Simulation summary

## orthorhombic CdHg$_2$Zn$_2$Te$_5$ in Imm2, no. 44, +1.5% [100] uniaxial strain
PET-OMAD-S+D3(BJ) (machine-learned potential) results
energy relative to the unstrained cell: 0.880 meV/atom
uniaxial stress, positive in tension: 0.621 GPa

## trigonal InGaPAs in P3m1, no. 156
PBE results
bulk modulus: 58 GPa

## hexagonal WSTe in P$\bar{6}$m2, no. 187, under an applied pressure of 1.5 GPa
PBE+D3(BJ) results
volume: 20 Å³/atom

## orthorhombic CrMnO$_4$ in Cmcm, no. 63
PBE+U results
energy of formation: -1.9 eV/atom

## trigonal InGa$_3$Al$_2$N$_6$ in P3m1, no. 156
PBE results
lattice constant a: 3.241 Å
lattice constant c: 15.90 Å
density: 5.302 g/cm³
mean distance to the nearest neighbour: 1.953 Å
shortest distance from Ga to its first shell of neighbours: 1.971 Å
longest distance from Ga to its first shell of neighbours: 1.982 Å

## hexagonal Cr$_2$Nb$_3$N$_5$ in P$\bar{6}$m2, no. 187
PET-OMat-S (machine-learned potential) results
lowest optical phonon at the zone centre (negative if imaginary): 92.82 cm⁻¹

## B11 TiCu, -3% [001] uniaxial strain
LDA (VWN) results
computed band gap: 0.0 eV

## tetragonal La$_2$ScBiO$_6$ in P4/mmm, no. 123, under an applied pressure of 3 GPa
PBEsol results
lattice constant a: 4.179 Å
lattice constant c: 8.365 Å
density: 7.134 g/cm³
mean distance to the nearest neighbour: 2.196 Å
mean distance from the Bi site to its 6 nearest neighbours: 2.130 Å

## orthorhombic CdInGaTe$_4$ in P222, no. 16
MACE-MPA-0 (machine-learned potential) results
remark: without LO-TO splitting
top optical phonon: 182 cm-1

## MoRu2Al in Fm-3m
PBE results
remark: without LO-TO splitting
top optical phonon: 309 cm-1

## tetragonal CPb$_3$ in P$\bar{4}$m2, no. 115, (001) plane strained biaxially by +1%
PBEsol results
strain normal to the (001) plane: -0.743 %

## monoclinic In$_2$Ga$_3$AlN$_6$ in Cm, no. 8, (100) plane strained biaxially by +1.2%
GFN1-xTB (tight binding) results
volume: 14 Å³/atom

## TaNbMo2 in P2/m
PBE results
remark: without LO-TO splitting
top optical phonon: 234 cm-1

## hexagonal LaIr$_3$Si$_2$ in P6/mmm, no. 191
PBE results
energy of formation: -0.9 eV/atom

## tetragonal PtNiCu$_6$ in P4/mmm, no. 123, +4.5% biaxial strain parallel to (001), zero out-of-plane strain
PET-OMat-S (machine-learned potential) results
energy relative to the unstrained cell: 45.73 meV/atom
mean in-plane stress, positive in tension: 11.93 GPa

## orthorhombic Fe$_7$CoB$_4$ in Amm2, no. 38, under an applied pressure of 2.5 GPa
PBE results
lattice constant a: 4.205 Å
lattice constant b: 7.094 Å
lattice constant c: 7.125 Å
density: 7.705 g/cm³
mean distance to the nearest neighbour: 2.125 Å
mean distance from the Co site to its 15 nearest neighbours: 2.475 Å